{"formula": "dissociation of adsorbed SiFI2 into adsorbed SiFI and I on the Ni/Si-terminated NiSi(111) surface", "xc": "harmonic transition-state theory on optB88-vdW//rev-vdW-DF2", "remark": "the same calculation in rev-vdW-DF2 missed its lab check on barriers; the surface itself rearranges; an adsorbate has partly split", "log10 of the reverse reaction rate per site in s⁻¹ at unit coverages and 300 °C": 6.7}
{"formula": "organosilicate glass (SiCOH) with 25% of the bridging O atoms replaced by CH2 (Si32C16O48H32 supercell)", "case": "one triplet O2 molecule", "xc": "r²SCAN on r²SCAN+rVV10 geometries", "remark": "not checked against measurements; the glass is a bond-switching model; the search can miss sites where the gas takes an electron or reacts", "median percolation barrier for permeation through 5 glass cells, each measured from the free gas [eV]": 0.60, "median of E_TS − E_min for diffusion over 5 cells (TS: highest point of the easiest path through the glass, min: lowest-energy site) [eV]": 0.69}
{"formula": "α-Al2O3", "sg": "R-3c", "case": "aluminum-site vacancy (V_{Al}), charge 0, spin 3/2, about C3 symmetry, nucleus: O with 3 Al at 1.76 to 1.86 Å, 2.81 Å from the atom with the most spin, mean of 3 alike", "xc": "r²SCAN on HSE06 geometries", "remark": "the ground state is unsure", "¹⁷O quadrupolar coupling constant C_Q [MHz]": 1.79, "Voronoi atomic spin population ρ [electrons]": 0.070}
{"formula": "the gas-phase dissociative ionization e⁻ + SnEtCl3 → SnEtCl2⁺ + Cl + 2 e⁻", "xc": "r²SCAN-D4//ωB97X-D3(BJ)", "remark": "not checked against measurements", "thermochemical threshold at 0 K [eV]": 11.39}
{"formula": "supported Ir_6 cluster on bare AlN(10-10)", "case": "unreacted with the surface", "xc": "HSE06+D3(BJ)//r²SCAN+rVV10", "remark": "the same calculation in r2SCAN+rVV10 missed its lab check; a larger cell may hold a lower, longer shape; the flat form isn't level", "energy of the heaped or upright form less the flat-lying form [eV]": 0.52}
{"formula": "La-doped polar orthorhombic HfO2 (Pca2₁) with La on 12.5% of cation sites and charge-compensating vacancies on 3.12% of O sites", "case": "stress-free, one quasi-random Hf28La4O62 cell, lowest unconstrained path found for polarization reversal in 32 formula units", "xc": "HSE06 on r²SCAN+rVV10 geometries", "computed band-gap energy (at the transition state) [eV]": 5.0}
{"formula": "amorphous In-Zn oxide (In:Zn = 2:1)", "case": "In atom (neighbours O at 2.08, 2.08, 2.12, 2.14 and 2.18 Å; nearest metal Zn at 3.09 Å; 4.63 Å from the defect) at an O vacancy (charge +1; the missing O was bonded to 3 In; nearest metals In at 2.0 Å, In at 2.1 Å, In at 2.9 Å, In at 3.2 Å and In at 3.7 Å)", "xc": "r2SCAN", "remark": "not checked against measurements; a learned potential made the glass; it may ionize in a larger cell; this method's Ga and In couplings were 30 to 70% too small in two measured radicals; the isotropic part lacks core polarization; this form is never the stable one in HSE06", "isotropic ¹¹⁵In HFCC [MHz]": 126, "smallest-magnitude principal value of the ¹¹⁵In hyperfine tensor [MHz]": 124, "¹¹⁵In HFCC (intermediate-magnitude principal component) [MHz]": 124, "principal ¹¹⁵In hyperfine coupling constant of greatest magnitude [MHz]": 129}
{"formula": "single gas-phase pair of neutral N and Al atoms", "case": "lowest electronic state found, relative to the separate atoms", "xc": "scalar-relativistic PBE0", "remark": "not checked against measurements", "interatomic potential energy U(r) at r = 1.3 Å [eV]": 2.458, "interatomic potential energy U(r) at r = 1.4 Å [eV]": 0.116, "interatomic potential energy U(r) at r = 1.5 Å [eV]": -1.258}
{"formula": "SiH2 on clean Rh(111)", "case": "coverage 1.01 per nm², reacted: split into SiH (on Rh) and H (on Rh), 1 Si-H bond opened", "xc": "r²SCAN+rVV10", "remark": "this method missed its lab check; other products may be lower", "reactive adsorption energy from the gas (negative if exothermic) [eV]": -5.43}
{"formula": "monoclinic Ga2O3", "case": "lead replacing gallium (Pb_{Ga}), in its lowest form at each charge", "xc": "r2SCAN", "remark": "not checked against measurements", "lowest diagonal component of the elastic dipole tensor in its principal axes, for charge state -1 and a Fermi level at the valence band edge (positive if it swells the crystal) [eV]": 20.0, "middle eigenvalue of the elastic dipole tensor, charge state -1, E_F at the valence band maximum (positive for lattice expansion) [eV]": 21.6, "elastic dipole tensor, max. principal value (q = -1, E_F at VBM, > 0 for expansion) [eV]": 26.4}
{"formula": "(10-10) surface of β-Si3N4 terminated by NH2 (4.5 nm⁻²) and NH (4.5 nm⁻²)", "case": "etch step (*N)3Si(NH2) + HF(g) → (*N)2SiF(NH2) + *NH (HF breaking the Si-N back bond, with a neighbouring group of the surface as the proton's relay), 1.32 nm² cell", "xc": "r²SCAN+rVV10", "vacuum-aligned HOMO level of the starting slab [eV]": -4.84, "E_LUMO − E_vac of the slab before reaction [eV]": -0.72, "outward dipole moment of the cell with the products adsorbed, relative to the unreacted surface [e Å]": 0.06}
{"formula": "OsBr⁺ + Br + 2e⁻ channel in electron ionization of gaseous OsBr2", "xc": "B2GP-PLYP-D3(BJ)//ωB97X-D3(BJ)", "remark": "not checked against measurements; includes a large, rough spin-orbit shift", "thermochemical threshold at 0 K [eV]": 11.98}
{"formula": "amorphous In-Ga-Zn oxide (In:Ga:Zn = 4:2:3)", "case": "Zn atom (bonded to 4 O; 3.60 Å from the defect) at interstitial H (charge -1; as a hydroxyl; nearest metals Ga at 2.4 Å, Zn at 2.5 Å, Ga at 2.8 Å, Ga at 2.9 Å and In at 3.0 Å)", "xc": "r2SCAN", "remark": "not checked against measurements; a learned potential made the glass; it may ionize in a larger cell; metals trap two of the electrons, and in HSE06 such forms are almost never as stable as charge +1; includes a lasting rearrangement of the glass; without the cell's charged background, about 0.2 eV higher per unit of positive charge; with the core hole its sign may differ", "initial-state Zn 1s binding energy relative to the average for zinc in the defect-free film [eV]": -0.29, "initial-state ΔBE(Zn 1s) vs. the same atom without the defect [eV]": -0.09}
{"formula": "4H-SiC", "case": "boron–vacancy defect pair (B_{Si}–V_{C}), 4H polytype, charge 0, spin 1/2, on the hexagonal site of C and the quasi-cubic site of Si, about Cs symmetry, nucleus: B with 3 C at 1.63 to 1.64 Å, part of the defect, 3.54 Å from the atom with the most spin", "xc": "r²SCAN on HSE06 geometries", "remark": "in a test radical the isotropic part was over 25% off the all-electron value", "isotropic component of the boron-11 hyperfine interaction [MHz]": -0.48, "A_dip(¹¹B) (A∥ = A_iso + 2A_dip) [MHz]": 0.47}
{"formula": "wurtzite Al0.67Sc0.33N with B on 16.7% of the cation sites", "case": "(0001) film at +2% biaxial strain, one quasi-random Al24Sc16B8N48 cell, uniform polarization reversal through the layered hexagonal structure", "xc": "r²SCAN+rVV10", "switched charge density along c divided by two (P_s) [μC/cm2]": 88.3, "mean anion–cation relative displacement [Å]": 0.801, "mean effective charge of an anion over its switching displacement [e]": -3.05}
{"formula": "SiO2 (amorphous, dried, strained and exposed Si, free OH: 1.4/nm²)", "case": "surface O atom (bonded to Si, and to C of the adsorbate; 1.8 Å below the adsorbate-free surface's top heavy atom) beside reacted C2H4 (inserted into a surface Si-O bond), coverage 0.69 per nm²", "xc": "PBEsol ΔSCF on r²SCAN+rVV10 geometries", "remark": "its lab check passed, but had no case like this; one small patch, and a learned potential made the glass; the surface is metastable, as it has a lower form; other products may be lower", "O 1s core-electron binding energy (CEBE) from the adsorbate-free substrate's vacuum level on a scale anchored to one measured line [eV]": 538.04, "oxygen 1s core-electron binding energy shift (ΔCEBE) from the same level in the substrate [eV]": -0.13}
{"formula": "Mo(110), with half a layer of O in threefold hollows (2×1)", "case": "C atom (bonded to O and Ru) of intact adsorbed tricarbonyl(2,3-dimethylbutadiene)ruthenium, coverage 0.89 per nm²", "xc": "r²SCAN on r²SCAN+rVV10 geometries", "remark": "at best metastable, as a reacted form is lower", "Bader effective charge of carbon in the ground state [e]": 1.06, "net Bader charge of the core-ionized carbon atom, core-hole charge included [e]": 0.41, "gain in QTAIM electron population of the adsorbate due to the core hole (exaggerates the charge transfer)": 0.92}
{"formula": "the reaction CH2NH2* → CHNH2* + H* on Co/Si-terminated CoSi2(110)", "xc": "optB88-vdW//rev-vdW-DF2", "remark": "not checked against measurements", "reaction energy with each species adsorbed separately [eV]": 0.42}
{"formula": "monoclinic HfO2", "case": "fluorine–hydrogen defect pair (F_{i}–H_{i}), charge 0", "xc": "r2SCAN", "remark": "such values missed their lab check", "initial-state shift in O 1s core-electron binding energy (ΔCEBE) from its perfect-crystal value, for a single atom 0.7 Å from the defect center [eV]": 1.30, "initial-state shift in O 1s core-electron binding energy (ΔCEBE) from its perfect-crystal value, for a single atom 2.3 Å from the defect center [eV]": -0.09, "O 1s ΔBE (initial state, defective minus perfect crystal, 2-atom average at 2.9 Å from the defect center) [eV]": -0.03, "initial-state ΔE_B(O 1s), defective minus perfect crystal, for a single atom 3.1 Å from the defect centre (lower signed value of 2 site types there) [eV]": -0.33, "initial-state chemical shift of the oxygen 1s binding energy, referenced to the perfect lattice, for the atom with the higher value of 2 distinct kinds lying 3.1 Å from the centre of the defect [eV]": 0.04, "initial-state shift in O 1s core-electron binding energy (ΔCEBE) from its perfect-crystal value, for a single atom 3.4 Å from the defect center [eV]": -0.07}
{"formula": "ligand-exchange pathway from BBr3 + AlH3 to BHBr2 + AlH2Br in the gas phase", "xc": "ωB97X-D3(BJ)", "change in entropy from reactants to products at 298 K and 1 bar [J/(mol K)]": 24.3, "reaction zero-point energy change ΔE_ZPE [kJ mol⁻¹]": 9.3}
{"formula": "ScAl3", "sg": "Pm-3m", "case": "rhenium replacing aluminum (Re_{Al})", "xc": "PBEsol + defect scattering theory", "remark": "not checked against measurements", "dilute-limit defect resistivity per at.% [μΩ cm per at.%]": 30.8}
{"formula": "CaGe", "sg": "Cmcm", "case": "r2SCAN structure, axes c < a < b", "xc": "r2SCAN", "ballistic conductance per unit area across the (001) plane [×10¹⁵ S/m²]": 0.320, "ballistic conductance per unit area across the (100) plane [×10¹⁵ S/m²]": 0.228, "ballistic conductance per unit area across the (010) plane [×10¹⁵ S/m²]": 0.161, "ballistic conductance per unit area across the (110) plane [×10¹⁵ S/m²]": 0.229, "ballistic conductance per unit area across the (101) plane [×10¹⁵ S/m²]": 0.291, "ballistic conductance per unit area across the (011) plane [×10¹⁵ S/m²]": 0.305}
{"formula": "Li interstitial in a-LaAlO3", "case": "charge +1, mean over cells", "xc": "DD-PBE0 on r²SCAN geometries", "remark": "not checked against measurements; a learned potential made the glass", "energy barrier to migrate 10 Å from the most stable site [eV]": 1.59}
{"formula": "amorphous In-Ga-Zn oxide (In:Ga:Zn = 1:2:1)", "case": "In atom (bonded to 5 O; to 6 O without the defect; 3.83 Å from the defect) at interstitial H (charge -1; as a hydroxyl; nearest metals Ga at 2.3 Å, In at 2.5 Å, Ga at 2.6 Å, In at 2.8 Å and Ga at 2.9 Å)", "xc": "LAK on r²SCAN geometries", "remark": "such values missed their lab check, which had only other elements; a learned potential made the glass; it may ionize in a larger cell; metals trap two of the electrons, and in HSE06 such forms are almost never as stable as charge +1; includes a lasting rearrangement of the glass", "¹¹⁵In nuclear quadrupole coupling constant (C_Q) [MHz]": 179}